{"formula": "amorphous HfO2 with 6.7 OH per nm²", "case": "reaction O-H* + Hf(NEtMe)4 → O-Hf(NEtMe)3* + HNEtMe (Hf(NEtMe)4 = tetrakis(ethylmethylamido)hafnium) at a full inhibitor layer of ethanol (bound by EtOH + OH* → C2H5O* + H2O; 5.9 per nm²), 1.19 nm² cell, gas at 10 Pa", "xc": "transition-state theory on optB88-vdW//r2SCAN+rVV10", "remark": "not checked against measurements; a lower path may exist; crowded by its periodic images; from a constrained structure, not a true saddle; one patch of a glass that a learned potential made; the final products' energy is unknown; with estimated vibrations", "base-10 logarithm of the per-site net rate in s⁻¹ at 150 °C, assuming no competing reactions": -58.0, "base-10 logarithm of the per-site net rate in s⁻¹ at 250 °C, assuming no competing reactions": -48.3, "base-10 logarithm of the per-site net rate in s⁻¹ at 350 °C, assuming no competing reactions": -41.7}